formula	case	theory	remark	quadrupole coupling C_Q of ⁶⁷Zn [MHz]
amorphous oxide of In and Zn in the atomic ratio 1:3	Zn atom (bonded to 4 O; 3.63 Å from the defect) at an O vacancy (charge +2; the missing O was bonded to 2 In and 1 Zn; nearest metals In at 2.3 Å, Zn at 2.3 Å, In at 2.7 Å, Zn at 2.8 Å and Zn at 2.9 Å)	HSE06 on r2SCAN geometries	such values missed their lab check; a learned potential made the glass	-18.7
InGaZnO4 in the amorphous state	Zn atom (bonded to 4 O; 3.92 Å from the defect) at interstitial H (charge +1; as a hydroxyl; nearest metals Zn at 2.3 Å, Zn at 2.3 Å, Zn at 2.5 Å, In at 2.6 Å and Ga at 2.9 Å)	LAK on r2SCAN geometries	such values missed their lab check; a learned potential made the glass	24.4
non-crystalline In–Ga–Zn oxide with [In]:[Ga]:[Zn] = 1:3:6	Zn atom (bonded to 4 O; 2.96 Å from the defect) at an O vacancy holding one H (charge +1; as H on metal; the missing O was bonded to 1 In and 2 Zn; nearest metals Zn at 1.9 Å, In at 2.1 Å, Zn at 2.4 Å, Zn at 3.0 Å and Zn at 3.0 Å)	LAK on r2SCAN geometries	such values missed their lab check; a learned potential made the glass	-19.5
amorphous oxide of Ga and Zn in the atomic ratio 1:5	Zn atom (bonded to 4 O; 2.68 Å from the defect) at interstitial H (charge +1; as a hydroxyl; nearest metals Zn at 2.3 Å, Zn at 2.4 Å, Zn at 2.5 Å, Zn at 2.7 Å and Zn at 2.7 Å)	HSE06 on r2SCAN geometries	such values missed their lab check; a learned potential made the glass; includes a lasting rearrangement of the glass	30.5